Relaxed structures from a DFT study of Zn on Hf's site near the interface of amorphous HfO2 on amorphous InGaZn4O7

They can include metastable forms and reference structures, such as a clean host or a free molecule. Learned potentials proposed many of the starting structures, and made any amorphous part.

A periodic cell (Ga11Hf40In11O157Zn44), relaxed in r2SCAN:
263
Lattice="11 0 0 0 11 0 0 0 26.5684" pbc="T T T"
O 4.393 8.58 0.16
O 10.961 7.089 0.548
O 2.97 6.441 0.637
In 1.458 2.482 0.847
O 9.727 9.467 0.834
O 6.78 8.921 0.909
Zn 0.177 10.747 1.033
Zn 7.353 7.062 1.107
O 6.183 5.51 1.312
Zn 5.91 1.75 1.419
O 1.3 4.452 1.478
Zn 2.862 8.33 1.459
O 1.865 9.928 1.506
O 5.165 10.939 1.518
In 7.994 10.469 1.571
O 10.853 1.538 2.008
Zn 4.432 5.984 1.968
Zn 3.326 0.026 2.173
Zn 10.174 7.896 2.177
O 7.809 1.406 2.277
O 2.613 1.825 2.479
O 5.37 3.205 2.541
Zn 5.541 9.098 2.501
O 8.884 4.093 2.685
Zn 6.903 4.319 2.707
Ga 9.296 2.33 2.771
O 8.43 7.231 2.776
O 4.233 7.768 2.881
Zn 1.462 5.149 3.229
O 3.449 5.388 3.605
O 7.039 9.932 3.574
Zn 0.977 1.807 3.722
In 3.728 3.184 3.738
O 0.108 6.489 3.652
O 10.246 9.156 3.911
O 3.975 10.567 4.032
In 9.028 5.686 4.127
Zn 5.778 0.208 4.394
O 1.707 3.499 4.442
O 9.952 1.857 4.511
Zn 8.202 8.671 4.457
O 7.068 4.861 4.623
Ga 3.6 7.012 4.616
O 2.18 8.338 4.571
Zn 10.125 10.919 4.738
Ga 0.394 7.938 4.772
O 5.023 2.051 5.039
O 1.25 0.28 5.115
Ga 2.72 10.012 5.188
Zn 6.36 3.35 5.51
O 8.267 7.179 5.671
O 5.04 7.367 5.707
Zn 1.04 4.669 5.919
O 10.038 4.948 5.869
Zn 9.552 3.051 6.114
Zn 6.514 6.128 6.107
O 8.876 10.379 6.121
O 2.373 6.08 6.242
O 5.988 10.836 6.39
O 0.083 7.93 6.582
Ga 1.162 1.341 6.666
O 7.76 2.406 6.745
Zn 5.343 8.971 6.74
Zn 4.657 1.302 6.783
O 0.447 2.992 6.939
O 5.342 4.492 6.898
O 3.258 9.471 6.909
Ga 7.67 0.488 6.961
In 9.456 6.568 7.339
O 2.834 1.115 7.417
Zn 10.191 9.56 7.39
Zn 3.692 5.29 7.48
Zn 1.97 7.666 7.564
O 0.059 0.311 7.732
O 7.62 5.513 7.97
O 6.324 8.33 8.331
O 5.201 2.021 8.523
In 6.569 3.645 8.454
Ga 2.626 10.454 8.495
Zn 0.623 3.906 8.736
O 7.657 0.277 8.775
O 10.665 5.589 8.767
O 3.466 6.893 8.811
O 9.371 8.401 8.763
O 2.588 4.153 8.879
O 1.407 9.094 8.87
Zn 3.277 2.361 9.233
Zn 4.604 8.349 9.425
Ga 0.189 0.94 9.473
In 6.731 6.466 9.597
O 4.157 10.239 9.625
Zn 5.706 0.55 9.654
O 1.997 0.771 9.847
O 10.657 2.624 9.828
In 7.684 9.368 9.809
O 5.333 4.911 10.051
In 10.885 8.978 10.356
Zn 8.23 1.347 10.537
O 7.341 3.12 10.456
In 3.264 5.529 10.452
Ga 10.233 5.935 10.503
O 10.046 10.937 10.457
O 6.078 8.048 10.823
O 8.382 6.145 10.903
O 6.85 -0.001 11.129
O 4.007 2.093 11.065
O 0.475 7.143 11.121
Zn 5.519 3.336 11.371
O 8.916 8.899 11.509
In 3.278 10.985 11.553
Zn 8.353 4.314 11.715
Zn 10.671 2.642 11.781
O 10.366 4.566 11.757
O 3.654 7.052 11.941
O 1.506 9.855 12.015
O 2.284 4.607 12.063
Zn 1.986 7.992 12.218
O 9.036 1.592 12.428
Zn 9.351 10.612 12.377
Zn 2.645 2.674 12.453
Ga 5.154 7.99 12.462
Zn 8.21 7.487 12.615
O 4.688 9.763 12.659
O 0.902 1.881 13.025
Zn 6.39 10.807 13.008
O 5.027 3.954 13.182
Zn 0.316 5.59 13.173
O 6.402 6.99 13.41
O 3.62 0.957 13.465
O 8.108 4.154 13.629
Zn 3.305 5.027 13.67
O 6.539 1.651 13.826
O 9.554 6.662 13.769
O 1.381 7.167 13.848
Zn 0.945 10.856 13.787
Zn 6.385 5.049 13.928
Ga 8.292 2.329 14.022
O 10.078 9.982 14.049
O 7.264 9.4 14.084
Zn 10.668 8.136 14.434
O 2.794 3.197 14.508
Hf 4.722 2.255 14.636
Zn 3.98 10.295 14.619
O 10.859 4.537 14.815
O 4.471 8.313 14.911
Hf 0.784 2.706 14.991
O 2.116 9.701 14.983
O 9.655 2.1 15.289
O 3.172 5.772 15.447
Hf 9.164 5.506 15.494
Hf 2.534 7.707 15.518
Hf 6.344 7.802 15.519
O 0.959 0.842 15.634
O 7.027 5.86 15.617
Hf 8.531 9.97 15.597
O 4.806 0.664 15.971
O 8.694 7.859 15.987
O 5.044 3.716 16.07
O 7.667 0.74 16.245
O 0.624 7.83 16.25
O 8.163 3.909 16.386
O 6.717 9.413 16.705
O 10.157 9.863 16.715
O 1.631 3.305 16.8
Hf 1.24 10.311 16.925
Hf 3.272 4.481 17.009
O 5.322 6.857 17.148
Hf 8.82 2.136 17.291
O 2.813 8.779 17.32
Hf 6.508 4.808 17.408
O 9.815 5.898 17.401
Hf 6.027 0.135 17.498
Hf 10.204 7.88 17.648
O 2.094 0.676 18.073
O 10.344 0.948 18.165
O 2.829 6.101 18.19
O 10.218 3.389 18.308
Hf 0.981 2.242 18.487
O 4.814 4.302 18.457
Hf 4.133 7.766 18.464
O 7.536 3.258 18.611
O 7.737 0.605 18.749
O 0.304 9.461 18.75
O 4.935 9.818 18.701
O 7.513 5.966 18.765
O 8.713 8.734 18.843
O 5.223 1.516 19.105
O 2.34 3.731 19.18
Hf 9.15 4.83 19.266
O 0.477 7.034 19.39
Hf 9.497 10.601 19.498
O 5.627 7.449 19.873
Hf 4.215 3.197 20.046
Hf 1.816 5.594 20.033
Hf 7.651 7.725 20.227
Hf 4.441 10.911 20.334
Hf 7.264 2.006 20.413
O 2.951 7.538 20.38
Hf 1.129 8.728 20.417
O 0.807 1.942 20.507
O 2.5 10.246 20.453
O 10.916 4.663 20.638
O 9.118 1.2 20.763
O 9.006 6.419 20.807
O 8.564 3.708 20.887
O 3.453 1.567 21.119
O 5.89 3.44 21.076
O 3.552 4.952 21.125
O 10.952 10.343 21.072
O 6.248 0.395 21.243
O 8.426 9.538 21.218
Hf 10.246 2.703 21.544
Hf 4.741 7.421 21.703
Hf 1.711 0.609 21.809
O 4.716 9.478 21.825
O 10.924 7.975 22.09
O 1.413 5.98 22.222
O 6.751 8.015 22.152
Hf 10.202 5.86 22.369
O 7.545 2.284 22.719
O 5.73 5.888 22.652
Hf 6.554 10.068 22.729
Hf 9.855 9.827 22.803
O 10.943 1.175 22.896
Hf 6.624 4.065 22.926
O 1.769 9.654 22.94
O 1.805 3.309 22.982
Hf 3.046 4.733 23.106
O 10.341 3.922 23.182
O 8.291 5.499 23.34
O 3.516 7.235 23.316
Hf 1.48 7.671 23.511
O 4.674 3.496 23.626
O 8.287 10.845 23.564
O 2.412 0.978 23.748
O 8.813 8.265 23.799
Hf 7.114 7.056 24.085
O 5.716 0.494 24.179
Hf 0.607 2.447 24.469
O 10.928 6.655 24.487
O 5.964 8.809 24.487
O 10.863 9.57 24.649
Hf 7.746 1.492 24.658
Hf 4.1 1.881 24.821
O 2.445 5.675 24.838
O 7.287 3.626 24.945
Zn 9.214 4.111 24.896
O 9.572 2.049 25.016
Hf 1.888 10.407 24.966
O 5.6 6.084 25.252
O 2.18 8.4 25.29
Hf 3.926 7.151 25.457
O 2.458 2.851 25.617
Hf 9.848 8.067 25.635
O 3.68 0.012 25.756
O 0.034 4.041 25.751
O 8.194 6.951 25.897
O 0.835 0.832 26.012
Hf 5.551 10.134 26.064
Zn 5.972 4.384 26.244
O 7.278 0.317 26.294
O 5.255 2.537 26.296
Hf 1.111 5.619 26.412

A periodic cell (Ga22Hf79In22O314Zn89, charge +2), relaxed in HSE06:
526
Lattice="11 11 0 -11 11 0 0 0 26.5684" pbc="T T T"
O -6.632 8.57 0.114
O 4.421 8.642 0.114
O 0.025 7.158 0.5
O 2.965 6.55 0.642
O 2.943 17.421 0.618
O -0.05 18.095 0.557
O -1.264 9.505 0.785
In 1.443 13.557 0.825
In 1.455 2.493 0.859
O -4.248 8.918 0.916
O 6.823 8.944 0.882
O -1.272 20.475 0.883
Zn 0.177 21.766 1.029
Zn -3.639 7.071 1.068
O 1.933 10.045 1.127
Zn -3.622 18.061 1.1
Zn 0.064 10.845 1.163
O -4.82 5.526 1.298
O -4.832 16.533 1.306
O 1.345 4.478 1.443
Zn -8.155 8.331 1.413
Zn -5.089 12.749 1.393
Zn 5.931 12.787 1.394
O 1.251 15.488 1.45
Zn 2.932 8.398 1.455
O -9.142 9.929 1.509
In -3.038 10.458 1.546
O -5.859 10.943 1.5
O 5.243 10.955 1.53
In 8.011 10.496 1.576
O -0.133 1.567 2.014
Zn 4.425 6.039 1.953
Zn 4.426 17.003 1.959
Zn -0.824 7.861 2.129
Zn 3.396 11.127 2.111
O -0.138 12.587 2.073
Zn -7.692 11.038 2.178
Zn -0.82 18.905 2.198
O -3.166 12.385 2.261
O 7.829 12.425 2.261
O 2.608 12.871 2.432
Zn -5.483 9.126 2.502
Zn 5.591 9.111 2.481
O -8.38 12.844 2.478
O -5.609 14.194 2.536
O 5.378 14.221 2.538
O -2.107 4.106 2.68
Zn -4.093 4.346 2.697
O -2.126 15.101 2.694
Zn -4.108 15.35 2.704
Ga -1.691 2.347 2.761
O -2.553 7.225 2.755
Ga -1.727 13.344 2.802
O -2.564 18.22 2.785
O -6.788 7.783 2.856
O 4.235 7.83 2.872
Zn 1.485 5.175 3.192
Zn 1.474 16.168 3.205
O 3.47 5.42 3.583
O 0.112 6.506 3.636
O -3.966 9.936 3.563
O 7.064 9.935 3.57
O 3.457 16.407 3.606
Zn 0.99 1.833 3.726
Zn 0.986 12.854 3.745
In -7.258 14.203 3.707
In 3.741 14.201 3.723
O 0.115 17.491 3.671
O -0.736 9.188 3.865
O -0.739 20.152 3.942
O -7.015 10.559 4.028
O 3.931 10.619 3.984
In -1.958 5.682 4.113
In -1.963 16.682 4.132
O 1.731 3.532 4.409
Zn -2.796 8.638 4.375
Zn 8.225 8.655 4.444
Zn -5.223 11.212 4.409
Zn 5.761 11.188 4.385
O 1.736 14.524 4.433
O -1.037 1.866 4.497
O 2.172 8.371 4.536
O -1.065 12.88 4.53
O -3.914 4.865 4.612
Ga 3.594 7.031 4.611
O -3.923 15.868 4.619
Ga 3.622 18.044 4.589
O 2.187 19.337 4.61
Ga 0.387 7.96 4.749
Zn -0.888 10.942 4.727
Zn 10.139 10.928 4.742
Ga 0.402 18.929 4.794
O -5.987 13.08 5.036
O 5.025 13.075 5.023
O -9.724 11.3 5.116
O 1.246 11.303 5.111
Ga -8.27 10.02 5.187
Ga 2.719 10.037 5.171
Zn -4.638 14.366 5.517
Zn 6.372 14.359 5.513
O -2.718 7.182 5.644
O -5.948 7.396 5.688
O 5.043 7.386 5.684
O -2.716 18.17 5.681
Zn 1.049 4.678 5.882
O -0.955 4.955 5.85
Zn 1.052 15.665 5.93
O -0.95 15.948 5.868
Zn -1.433 3.05 6.095
Zn -4.485 6.139 6.067
O -2.115 10.435 6.124
O 8.895 10.408 6.128
Zn -1.438 14.059 6.13
Zn -4.479 17.149 6.076
O 2.383 6.099 6.19
O 2.375 17.075 6.288
O 5.995 10.832 6.374
O -4.998 10.867 6.403
O 0.075 7.952 6.557
O 0.079 18.914 6.598
Ga 1.181 1.345 6.668
Ga 1.177 12.329 6.684
O 7.773 13.411 6.742
Zn -5.655 8.99 6.754
Zn 5.34 8.953 6.792
Zn -6.339 12.332 6.779
Zn 4.676 12.313 6.762
O -3.24 13.43 6.769
O 0.468 2.997 6.918
O -7.709 9.51 6.905
O 3.264 9.476 6.878
Ga 7.669 11.494 6.949
O -5.635 15.516 6.903
O 5.379 15.522 6.903
Ga -3.324 11.521 6.971
O 0.463 13.979 6.955
In -1.541 6.564 7.302
Zn -0.833 9.581 7.348
In -1.525 17.543 7.339
Zn 3.711 5.327 7.443
O -8.155 12.14 7.433
O 2.86 12.095 7.389
Zn -0.817 20.555 7.38
Zn 2.004 7.687 7.52
Zn 3.708 16.285 7.489
Zn 1.973 18.641 7.587
O 0.101 0.298 7.731
O 0.104 11.294 7.765
O -3.355 5.533 7.993
O -3.349 16.51 7.995
O 6.301 8.313 8.389
O -4.681 8.358 8.371
In -4.423 14.677 8.448
In 6.599 14.66 8.443
Ga 2.682 10.448 8.49
Ga -8.356 10.463 8.486
O -5.777 13.05 8.525
O 5.255 13.03 8.491
Zn 0.633 3.91 8.709
O -0.322 5.606 8.733
O 3.482 6.88 8.74
O -1.653 8.412 8.733
O -3.307 11.279 8.783
O 7.674 11.257 8.76
Zn 0.655 14.877 8.76
O -0.338 16.542 8.774
O -1.617 19.396 8.766
O 2.594 4.172 8.905
O 1.471 9.081 8.874
O 2.627 15.139 8.88
O 3.488 17.888 8.877
O 1.443 20.094 8.863
Zn -7.711 13.373 9.219
Zn 3.344 13.36 9.224
Ga 0.217 0.931 9.462
Zn 4.592 8.299 9.546
Zn -6.398 8.369 9.47
Ga 0.284 11.922 9.499
In -4.276 6.473 9.592
O 4.226 10.229 9.611
O -6.834 10.266 9.625
Zn -5.287 11.55 9.616
Zn 5.773 11.547 9.618
In -4.203 17.487 9.604
O -0.305 2.617 9.818
In -3.344 9.367 9.819
In 7.736 9.371 9.825
O 2.092 11.779 9.825
O -8.984 11.768 9.852
O -0.217 13.591 9.935
O 5.371 15.898 10.042
O -5.634 15.965 10.067
In -0.144 8.931 10.213
In -0.087 19.961 10.324
In 3.312 5.565 10.405
O -0.848 10.88 10.447
O 10.076 10.922 10.434
O -3.658 14.144 10.441
O 7.397 14.124 10.434
Ga -0.748 5.932 10.462
Zn 8.289 12.348 10.507
Zn -2.776 12.379 10.495
In 3.306 16.483 10.453
Ga -0.71 16.912 10.514
O -2.593 6.138 10.878
O -4.961 7.991 10.859
O 6.271 8.066 10.881
O -2.557 17.127 10.914
O 4.118 13.073 11.035
O 0.539 18.132 11.05
O 0.444 7.179 11.105
O -4.138 11.013 11.106
O 6.929 11.008 11.131
O -7.01 13.156 11.065
Zn -5.479 14.376 11.363
Zn 5.58 14.352 11.378
O 3.724 7.365 11.542
O -2.109 8.911 11.513
In -7.751 11.005 11.545
In 3.435 11.025 11.52
O -2.002 19.881 11.516
Zn -2.587 4.3 11.673
O -0.567 4.597 11.73
Zn -2.585 15.296 11.679
Zn -0.259 2.658 11.767
O -0.568 15.55 11.789
Zn -0.198 13.629 11.898
O -9.479 9.823 11.997
O 1.664 9.965 11.986
O 2.393 15.488 12.046
O 2.388 4.788 12.14
Zn 2.022 8.082 12.086
O 3.666 17.906 12.11
Zn 1.977 18.939 12.203
Zn -1.575 10.635 12.278
Zn 2.705 2.758 12.444
Ga 5.212 8.048 12.418
Zn 9.425 10.595 12.36
O -1.923 12.615 12.353
O 9.12 12.598 12.396
Zn -2.745 7.39 12.52
Ga -5.871 7.963 12.546
Zn 2.765 13.638 12.534
O -6.348 9.742 12.575
Zn -2.778 18.478 12.607
O 4.788 9.819 12.693
Zn -4.73 10.855 12.931
O 0.993 1.896 12.994
Zn 0.615 5.591 13.034
Zn 6.516 10.799 13.016
O -5.949 14.971 13.196
O 5.176 15.015 13.202
O 0.961 12.861 13.281
Zn 0.247 16.55 13.268
O 6.332 6.965 13.419
O -4.497 7.079 13.433
O -7.283 11.95 13.443
O 3.773 12.08 13.44
O -2.804 4.183 13.607
O -2.864 15.127 13.598
Zn 3.458 16.155 13.555
O 1.394 7.331 13.743
Zn 1.075 10.869 13.652
Zn 3.409 5.006 13.82
Zn -10.047 10.829 13.769
O -4.483 12.653 13.805
O -1.458 17.606 13.808
O 1.325 18.138 13.831
O -1.513 6.751 13.896
O 6.661 12.641 13.857
Ga -2.745 13.324 13.909
Zn -4.562 16.028 13.939
O -0.823 10.132 14.012
Ga 8.381 13.34 13.955
Zn -4.51 5.137 14.064
O 7.307 9.313 14.107
O -0.918 20.966 14.069
Zn -0.367 8.222 14.316
O -3.887 9.694 14.316
O 2.851 3.186 14.486
Zn -0.339 19.105 14.484
O 0.092 4.556 14.646
Zn -6.986 10.282 14.611
Zn 4.073 10.388 14.591
O 2.943 14.237 14.6
Hf -6.268 13.228 14.68
Hf 4.887 13.336 14.67
O -6.452 8.286 14.785
O 4.42 8.334 14.9
O -8.858 9.704 14.91
O -0.165 15.383 14.887
Hf 0.877 2.668 14.984
O 2.191 9.974 14.983
O -1.259 2.233 15.223
Hf 1.1 13.838 15.195
Hf -1.671 5.301 15.332
O -1.692 12.614 15.275
Hf -2.392 10.508 15.374
O 3.222 16.842 15.358
Hf 2.575 18.752 15.417
O 3.029 5.887 15.497
Hf 6.269 7.786 15.482
Hf -4.494 7.944 15.502
Hf 2.437 7.874 15.468
Hf 8.592 9.866 15.64
O -10.031 11.804 15.612
Hf -1.824 16.522 15.568
O -3.925 16.874 15.621
O -3.681 6.054 15.658
O -6.38 11.696 16.046
O 4.883 11.731 15.981
O -5.976 14.795 16.044
O 5.223 14.858 16.017
O -2.139 18.775 16.033
O 0.478 8.17 16.109
O -2.378 8.598 16.108
O -2.817 3.909 16.295
O 7.808 11.657 16.266
O 0.713 18.826 16.27
O -3.727 11.723 16.383
O -2.819 14.877 16.387
O 1.195 12.331 16.534
O 6.733 9.35 16.68
O 1.694 3.277 16.801
O -0.775 20.851 16.753
Hf -9.702 10.286 16.927
Zn 1.861 10.461 16.93
O 1.783 14.733 16.943
Hf 3.249 4.54 17.028
O -5.658 6.564 17.027
O -5.066 9.139 17.034
O 5.308 6.787 17.122
Hf 3.515 15.79 17.056
Hf -2.13 2.178 17.195
O -1.177 6.078 17.185
O -8.075 8.797 17.21
O -1.364 10.554 17.238
O 2.837 8.721 17.295
Hf -2.436 13.084 17.305
Hf -4.355 4.778 17.401
Hf -4.534 15.828 17.408
Hf -0.914 8.052 17.516
Hf 6.099 11.093 17.508
O -1.083 16.812 17.464
Hf -5.242 11.124 17.637
Hf -0.668 18.84 17.709
O -0.921 11.722 17.955
O -0.72 3.547 18.126
O -8.983 11.702 18.093
O -0.738 1.034 18.229
O 2.807 6.1 18.248
Hf -6.511 7.952 18.196
O 7.328 13.904 18.309
O -0.809 14.106 18.336
Hf 1.068 13.321 18.396
O 3.032 17.243 18.372
Hf 0.933 2.276 18.531
Hf 4.128 7.742 18.452
O 4.917 15.243 18.501
O -6.215 15.302 18.453
O -3.55 14.251 18.608
O 0.074 9.389 18.743
O 4.936 9.812 18.679
O 2.244 11.386 18.706
O -3.457 16.939 18.733
O -3.328 5.852 18.831
O 7.66 11.345 18.825
O -3.443 11.571 18.831
O 0.385 20.461 18.75
O -2.437 8.592 18.878
O -2.197 19.655 18.865
O -6.247 9.894 18.975
O 5.21 12.485 19.126
O 2.305 3.753 19.231
Hf -1.44 5.113 19.236
O -5.897 12.529 19.185
Hf -1.837 15.79 19.241
O 2.355 14.696 19.316
O 0.312 6.887 19.391
O 0.525 18.036 19.397
Hf -1.71 10.466 19.548
Hf 9.478 10.577 19.504
O 5.633 7.411 19.848
O -5.411 7.408 19.863
O 2.326 10.556 19.889
Hf 1.838 5.614 20.089
Hf -6.82 14.228 20.075
Hf 4.235 14.193 20.08
Hf 1.874 16.643 20.077
Hf 7.665 7.69 20.211
Hf 7.276 12.996 20.227
Hf -3.383 7.59 20.3
O 2.908 7.626 20.297
Hf 1.009 8.712 20.344
Hf 4.511 10.939 20.33
O -2.338 3.651 20.402
O 0.762 12.855 20.394
O 0.645 1.99 20.543
Hf -3.786 12.997 20.47
Hf 1.13 19.749 20.476
O -8.565 10.308 20.576
Hf -6.639 10.971 20.559
O -0.089 15.642 20.572
O -0.013 4.673 20.739
O -1.929 12.182 20.721
O 9.031 12.116 20.759
O -2.426 14.666 20.838
O -2.002 17.355 20.772
O 2.779 18.512 20.764
O -1.99 6.376 20.965
O -0.142 10.349 20.999
O 3.581 5.046 21.131
O 5.946 14.361 21.1
O -5.132 14.472 21.087
O -0.105 21.326 21.093
O -2.642 9.52 21.221
O 8.383 9.49 21.232
O 3.465 12.497 21.178
O -7.652 12.667 21.182
O 3.576 15.905 21.223
O 6.253 11.456 21.272
O -4.801 11.427 21.352
Hf -0.746 13.666 21.46
Hf -0.989 2.71 21.591
Hf -6.301 7.384 21.722
Hf 4.737 7.396 21.671
O 4.747 9.469 21.737
Hf 1.671 11.623 21.84
Hf -9.419 11.694 21.823
O -6.312 9.447 21.922
O -0.139 8.017 22.03
O 6.733 7.969 22.129
O -0.068 18.893 22.088
O 1.456 6.097 22.246
O -4.272 8.009 22.182
O 1.934 9.538 22.167
Hf -0.812 16.807 22.343
O 1.367 16.803 22.296
Hf -0.714 5.892 22.471
O -5.162 5.876 22.615
O 5.695 5.885 22.675
Hf 6.617 10.039 22.653
O -3.495 13.303 22.717
O 7.927 13.517 22.657
Hf -1.172 9.887 22.755
Hf -4.463 10.033 22.778
O -0.119 12.11 22.84
Hf -1.113 20.795 22.845
O -0.124 1.196 22.94
O 1.773 13.999 22.872
Hf 6.585 15.05 22.945
Hf -4.413 15.072 22.949
O -9.386 9.635 22.977
O 1.857 3.385 23.065
Hf 3.093 4.805 23.142
O -0.658 14.864 23.128
Hf 2.891 15.542 23.119
O -0.629 3.939 23.187
O 3.525 7.261 23.302
O -2.708 16.495 23.329
Hf 1.515 7.913 23.366
O 3.573 18.21 23.384
O -2.658 5.485 23.463
O 8.302 10.869 23.504
Hf 1.534 18.605 23.463
O -2.732 10.867 23.564
O -6.326 14.507 23.649
O 4.636 14.477 23.592
O -8.65 11.976 23.749
O -2.162 8.328 23.808
O -2.176 19.263 23.798
O 2.289 11.673 23.881
Hf -3.854 7.062 24.096
Hf -3.871 18.064 24.085
O -5.303 11.492 24.201
O 5.759 11.563 24.159
O 0.021 6.739 24.433
O 6.032 8.861 24.447
O 0.109 9.536 24.431
Hf 0.608 2.488 24.474
O -4.964 8.832 24.519
Hf 0.52 13.331 24.47
O -0.039 17.666 24.506
Hf 7.821 12.497 24.619
Hf -3.327 12.497 24.656
O -0.224 20.647 24.736
Hf -6.954 12.882 24.822
Hf 4.118 12.862 24.807
O 2.449 16.604 24.82
Zn -1.815 4.136 24.874
O 2.575 5.63 24.923
O 7.2 14.548 24.927
O -3.717 14.634 24.948
Zn -1.789 15.09 24.856
Hf -9.166 10.392 24.965
O -1.475 13.022 24.994
O -1.417 2.112 25.091
O -5.36 6.103 25.246
O 2.285 8.487 25.157
O 5.623 6.127 25.254
O 2.139 19.359 25.259
Hf 3.942 7.179 25.435
Hf -7.081 7.104 25.46
Hf 1.97 10.443 25.486
O 2.405 13.793 25.516
O 2.447 2.836 25.65
Hf -1.084 8.107 25.569
O 0.041 4.105 25.728
O -7.352 11.002 25.721
O 0.035 15.017 25.703
Hf -1.139 19.072 25.651
O -2.714 6.997 25.898
O 3.804 11.114 25.88
O -2.794 17.959 25.89
O 0.833 0.847 26.026
Hf 5.653 10.151 26.044
Hf -5.48 10.143 26.063
O 0.711 11.913 26.13
Zn -5.045 15.394 26.238
Zn 5.945 15.385 26.237
O -3.749 11.326 26.299
O 7.343 11.357 26.273
O -5.751 13.536 26.268
O 5.146 13.584 26.314
Hf 1.146 5.641 26.383
Hf 1.074 16.634 26.361
